Compound; Symmetry; System; Theory; Remark; Result
ZnInGaO4; R3m; Sr on In's site; DD-RSH-CAM; "a lower state may be missing; the carriers may be the host's own; a charge may not be stable; a further charge may be stable; this method missed its lab check"; highest stable charge 1 e
4H-SiC; -; W at the Si position (WSi), lowest formation energy configuration for each q; r²SCAN; not checked against measurements; "relaxation volume (charge +2, Fermi level at the valence band top) 5.7 Å³; relaxation volume (charge +2, Fermi level at the conduction band bottom) 6.5 Å³; slope of the formation energy with tensile biaxial strain in the (001) plane (charge +2, Fermi level at the valence band top) -258 meV/%; slope of the formation energy with tensile strain under uniaxial stress along [100] (charge +2, Fermi level at the valence band top) -103 meV/%"
elementary step CH₃NH* + * → CH₃N* + H* on W(110); -; -; r2SCAN+rVV10//rev-vdW-DF2; not checked against measurements; reaction energy (each species adsorbed separately) -1.27 eV
gaseous Me-amd; -; name: the neutral radical of the N,N'-dimethylacetamidinato ligand; r2SCAN-D4//ωB97X-D3(BJ); not checked against measurements; "vertical ionization energy 8.95 eV; adiabatic ionization energy (the cation is rearranged) 8.26 eV; vertical electron affinity 1.36 eV; anion vertical detachment energy 1.69 eV"
*Ta(NH)Br₂ → *Ta(HBr)NBr on ε-TaN(10-11) (N-terminated); -; -; RPBE//rev-vdW-DF2; this method puts whole depositions too far uphill; reaction energy (each species adsorbed separately) 2.18 eV
carbon in place of silicon close to where SiO₂ meets the polar surfaces of the 4H polytype of SiC; -; 6.4 Å into the 4H-SiC from interface 2, the C face, (000-1), of 4H-SiC against SiO2, at a site bonded to 4 C, Fermi level at the VBM of 4H-SiC, against graphite and Si; HISS; "one site in one model; not checked against measurements"; formation energy (charge 0) 4.14 eV
reaction CF₃CH₂OCF₂CHF₂(g) + e⁻ → CF₃CH₂OCF₂⁺(g) + CHF₂(g) + 2e⁻; -; parent molecule: 1,1,2,2-tetrafluoroethyl 2,2,2-trifluoroethyl ether; B2GP-PLYP-D3(BJ)//ωB97X-D3(BJ); this method's mean absolute error is over its lab check's limit; thermochemical threshold energy at 0 K 11.49 eV
c-[CH(O)CH₂CH₂CHCHCH₂CH₂CH]* + O* → c-[CCH(O)CH₂CH₂CHCHCH₂CH₂]* + OH* on Ir(111); -; -; optB88-vdW//rev-vdW-DF2; the same calculation in rev-vdW-DF2 missed its lab check; activation barrier from the separately adsorbed reactants 1.04 eV
clean Cu(111) surface; -; "reaction [C6H13S]* + HfCl4 → Cl* + [C6H13S]HfCl3 at a full inhibitor layer of hexanethiol (bound by HexSH → C6H13S* + ½ H2; 6.1 per nm²), less one molecule per cell,, lateral cell area: 1.48 nm²"; r2SCAN+rVV10; "not checked against measurements; from a constrained structure, not a true saddle; the products lie above the transition state; the top may be a constrained point on the way into the layer"; transition-state energy (relative to the separated reactants) 0.50 eV
Al(CH3CH(CH2)CH3)2Br adsorbed on Al-terminated Al3Ti(110); -; -; optB88-vdW//rev-vdW-DF2; "the same calculation in rev-vdW-DF2 missed its lab check; some starts fell apart, so it may be short-lived"; "adsorption energy (negative if bound) -1.44 eV; formation energy (against Al(s), HBr(g), CH4(g) and H2(g)) 2.34 eV"
orthorhombic PtSi; Pnma, orthorhombic; Co at the Si position (CoSi); r²SCAN; the crystal distorts easily, so it may depend on the cell; local magnetic moment of the Co defect atom along the cell's 1.78 μB
gaseous GeCl2(NH2); -; name: amidodichlorogermanium; ωB97M-V//ωB97X-D3(BJ); -; "Cl 3p share of the orbital emptied by vertical ionization 28 %; Ge 4p share of the orbital emptied by vertical ionization 24 %; Ge 4s share of the orbital emptied by vertical ionization 24 %; N 2p share of the orbital emptied by vertical ionization 20 %; share of the orbital emptied by vertical ionization that lies outside the free atoms' occupied shells 4 %; root-mean-square radius of the orbital emptied by vertical ionization 1.9 Å"
unsupported (010) nanosheet comprising 8 cationic layers of orthorhombic Pca21-HfO₂; -; polar axis: c, surface substitution: one O by 2 F, substitutions per face: 2, cell area: 26 Å²; HSE06 on r2SCAN+rVV10 geometries; "not checked against measurements; the k-mesh can miss a band edge"; electron affinity (from the bulk band edge, mean of both faces) 2.35 eV
atomic Cl adsorbed on bare β-Si3N4(0001); -; coverage 0.67 per nm²; r2SCAN+rVV10; the surface is metastable, as it has a lower form; "net Bader charge on the adsorbate -0.77 e; vacuum level shift on adsorption 0.15 eV; magnitude of the adsorbate's Hirshfeld spin moment 0.01 μB"
hydroxylated monoclinic ZrO2(-111), with 4.5 bridging OH per nm²; -; "reaction Ru(tmm)(CO)3 → Ru(tmm)(CO)2* + CO (Ru(tmm)(CO)3 = tricarbonyl(trimethylenemethane)ruthenium) at a full inhibitor layer of aniline (bound by aniline + OH* → C6H6N* + H2O; 2.3 per nm²), 1.33 nm² cell"; rev-vdW-DF2//r2SCAN+rVV10; "not checked against measurements; other bonds change too"; reaction energy (from the separated reactants to the separated products) 0.72 eV
methylated amorphous SiO2 (a model of SiOCH), with 2.8 Si-CH3 and 1.4 OH per nm²; -; "reaction O-[C4H12NSi]* + Ta(NMe2)5 → O-Ta(NMe2)4* + [C4H12NSi]NMe2 (Ta(NMe2)5 = pentakis(dimethylamido)tantalum) at a full inhibitor layer of bis(dimethylamino)dimethylsilane (bound by SiMe2(NMe2)2 + H* → SiC4H12N* + C2H7N; 0.7 per nm²), 1.45 nm² cell, gas at 10 Pa"; transition-state theory on rev-vdW-DF2//r2SCAN+rVV10; "not checked against measurements; a higher saddle may lie on the way; from a constrained structure, not a true saddle; one patch of a glass that a learned potential made; the slab may have a lower form; with estimated vibrations"; log10 of the rate constant of the reaction from the adsorbed state in s⁻¹ (250 °C) -15.3